compound	case	functional	remark	result
EtNH2 adsorbed on Si(111), with one H on each top Si atom	adsorbed as the whole molecule, 0.87 per square nanometre	rev-vdW-DF2//r2SCAN+rVV10	not checked against measurements	adsorbate binding energy E_b (more negative = stronger binding) -0.22 eV
clean TiN(100)	surface N atom (bonded to 5 Ti, and to Al of the adsorbate; 0.2 Å above the adsorbate-free surface's top heavy atom) beside intact adsorbed AlMeCl2, at a coverage of 0.86/nm²	RPBE ΔSCF on r2SCAN+rVV10 geometries	its lab check passed, but had no case like this	binding energy of the N 1s photoemission line (zero at the Fermi level, calibrated using one measured line) 397.25 eV; N 1s core-level shift with respect to the substrate line 0.04 eV
surface reaction SiH₂SiH₂(ads) → 2 SiH₂(ads) on the Si-terminated (210) face of HfSi (lattice parameters b < c < a)	-	optB88-vdW//rev-vdW-DF2	not checked against measurements	surface reaction energy ΔE, each adsorbate in its own cell 0.18 eV
amorphous In-Ga mixed oxide with a molar In-to-Ga ratio of 3:1	undefected host, quenched structure no. 8	LAK ΔSCF on r2SCAN geometries	such values missed their lab check; a learned potential made the glass	change in mean BE(O 1s) − mean BE(In 3d) vs. crystalline In₂O₃ -0.04 eV; shift of the average ΔBE (O 1s − Ga 2p) from its value in crystalline β-Ga₂O₃ -0.47 eV
Ga-substitutional As in freestanding ML GaS	-	r2SCAN+rVV10	a lower bound, as the guest's own compounds aren't counted; not checked against measurements	E_form (neutral, Ga-rich, solid As reservoir) 2.81 eV; E_form (neutral, S-rich, solid As reservoir) 1.35 eV
the reaction Cu(P(CH3)3)(acac)* → Cu(CH3C(O)CHC(CH2)O)(P(CH3)3)* + H* on Al-terminated θ-CuAl2(001) precovered with 5.5 CH3 per nm²	1.83 nm² cell, acac: acetylacetonate	harmonic transition-state theory on RPBE//rev-vdW-DF2	the surface itself rearranges; the layer rearranges into a higher form than its reference, and a lower one may exist; may be too fast, as any rise to the separated fragments isn't counted	log10 of the probability of reaction per impinging gas molecule at 300 °C, provided the layer does not block it -24.1
S-doped InSb (F-43m, 9.0×10²⁰ cm⁻³, 6.25% of Sb sites substituted)	periodic dopant array, charge state q = 0, cell fixed to the undoped r2SCAN+rVV10 lattice, no SOC	LAK on r2SCAN geometries	not checked against measurements	calculated E_C − E_V of the undoped host 0.347 eV
tetragonal GeO₂	iron substitutional on germanium (Fe_Ge), charge -1, spin 5/2, about D2h symmetry, nucleus: Ge with 6 O at 1.85 to 1.93 Å, 3.42 Å from the atom with the most spin, mean of 4 alike	hybrid DFT (HSE06)	-	e²qQ/h of ⁷³Ge 11.7 MHz; asymmetry parameter η 0.43; spin density integrated over the atom's Voronoi cell 0.003 electrons; s contribution to the site's PAW-sphere spin magnetisation 0.001 electrons; site-projected net spin of p character (PAW sphere) 0.001 electrons; N_d↑ − N_d↓ in the atom's PAW sphere 0.001 electrons